Calculated properties

| Formula | Space group | Case | Theory | Remark | Result |
|---|---|---|---|---|---|
| ScAuIn5 | P4/mmm, no. 123 | Hg at the In position (11-fold site), 1 in 20 | SG4 | doubtful: it includes the strain energy of another functional's geometry | energy of substitution -0.22 eV |
| Ga3Al3NAs5 | Pm, no. 6 | - | HISS | - | DOS near EF (about ±0.4 eV) 0.003 states/eV per atom |
| MnFe2Co3(101) surface | P4/mmm, no. 123 | 10.7 Å film | GGA-PBEsol | doubtful | electron spin polarization in an energy window around EF -17.74 % |
| RbSr2TaO5 | Immm, no. 71 | - | HSE | - | mean atomic volume 16.1 Å^3/atom |
| BaPdAgZn | R3m, no. 160 | - | MACE-MPA-0 (machine-learned potential) | - | minimum optical phonon frequency ω_min at the Γ point (imaginary modes negative) 47.12 1/cm |
| MnHgC4N4Se4 | P1, no. 1 | P at the Se position, 1 in 8 | PBEsol+DMFT | - | largest local d moment surviving at long times in the paramagnet 4.705 μB; max. instantaneous d moment 4.736 μB |
| V2TaMoS8 | P-6m2, no. 187 | I at the S position (site 4 of 4), 1 in 24 | PET-OMat-S (machine-learned potential) | doubtful: it includes the strain energy of another functional's geometry | energy of substitution 0.72 eV |
| CaPb4S5 | I4/m, no. 87 | neutral S-site vacancy (next to 1 Ca and 5 Pb), 30-atom cell, from the pure elements | N12 | doubtful: it includes the strain energy of another functional's geometry | energy of formation 2.28 eV |
| VW2CN2(11-20) surface | P-6m2, no. 187 | 5.7 Å film | HSE | - | E_vac − EF 4.77 eV |
| Mg4Mo3WN8 | Imm2 | - | r²SCAN | - | mass density 7.312 g cm⁻³; mean nearest-neighbor separation 2.125 Å; lattice parameter a 2.912 Å; b lattice parameter 21.06 Å; cell length c 5.044 Å; mean nearest-neighbour (NN) distance of molybdenum for a coordination number of 6 2.124 Å |
| ordered ZnS0.25Se0.25Te0.5 | I-4, no. 82 | Sb at the Se position, 1 in 4 | HSE | - | theoretical maximum bandgap in the neighbourhood of the Fermi energy 1.265 eV; theoretical gap between the highest occupied and lowest unoccupied levels 0.000 eV; maximum spin magnetic moment on a single atom 0.395 μB |
| NbCrPt14 | P-1, no. 2 | - | r²SCAN | doubtful | ΔH_mix relative to NbPt7 (C2/m) and CrPt7 (C2/m) -0.808 meV/atom |